Computed values

When Vac_B^0 (site 1 of 2) in NpB6 (neptunium hexaboride) (space group P4/mmm, no. 123) (B-rich environment, 28 atoms per supercell) is calculated with GGA-PBEsol, the formation energy E_f is 2.09 eV.
When LaYCN2O2 (space group P3m1, no. 156) is calculated with HSE06, the computed largest energy gap near the Fermi level is 5.140 eV and the computed energy gap between occupied and unoccupied states is 5.140 eV.
When TaCo (space group P6_3/mmc, no. 194) is calculated with GGA-PBEsol, the DOS near EF (about ±0.4 eV) is 1.155 states/eV per atom.
We ran PBE0 on S substituting for O (next to 2 Si) in K2NiF4-type Ca2SiO4 (space group I4/mmm) (1 in 20) and found that its computed largest energy gap near the Fermi level is 6.065 eV and its computed energy gap between occupied and unoccupied states is 6.065 eV.
We ran HSE06 on CdHg4Se3S2 (space group P1, no. 1) and found that its computed energy gap is 0.35 eV.
When SrCa7 (space group Fm-3m) is calculated with r2SCAN+SOC, the DOS near EF (about ±0.4 eV) is 1.101 states/eV per atom.
We ran r2SCAN+rVV10 on Mg3Sc2Co2 (space group P2/m, no. 10) and found that its V/N is 18.9 Å³/atom.
We ran r²SCAN on LuAlF6 (space group Fm-3m, no. 225) and found that its E_f is -4.12 eV per atom.
When B_C (next to 4 Si) in ordered Ge1.5Si5.5C (space group P1, no. 1) (1/4 substitution) is calculated with GGA-PBEsol, the DOS near EF (about ±0.4 eV) is 0.115 states/eV per atom.
When the Zr3Sn(111) surface (space group Pm-3m, no. 221) (7.6 Å slab) is calculated with HSE06 (remark: doubtful: it includes the strain energy of another functional's geometry), the surface energy γ is 1.53 J/m^2.
We ran SCAN+rVV10 on Rb2KTcO4 (space group I-4, no. 82) and found that its electron effective mass is 1.68 m₀.
We ran r²SCAN on O_N (site 3 of 3) in ordered W0.2Mo0.8N (space group P-6m2, no. 187) (1/20 substitution) and found that its a-axis length is 2.863 angstrom, its unit cell dimension c is 14.39 angstrom, its doped-site bond distance d_avg, averaged over the 6 nearest neighbours is 2.322 angstrom and its change in cell volume per atom is 1.021 %.
When the (001) surface of YAu2 (space group I4/mmm) (4.5 Å film) is calculated with HSEsol (remark: doubtful: it includes the strain energy of another functional's geometry), the surface energy γ is 1.35 J/m^2.
We ran GGA-PBEsol on Vac_Ti^0 in TiPt2Al (space group P4/mmm, no. 123) (biaxially strained by -1% in the (001) plane, cell of 48 atoms) and found that its DOS near EF (about ±0.4 eV) is 0.631 states/eV per atom.
When an ultrathin sheet of Ti2CF2 (space group P-3m1, no. 164) (2L) is calculated with r2SCAN+D3(BJ), the vacuum work function is 4.62 eV.
We ran TASK on the (100) surface of YAgS2 (space group C2/m) (13.0 Å film) and found that its E_vac − E_CBM is 1.72 eV.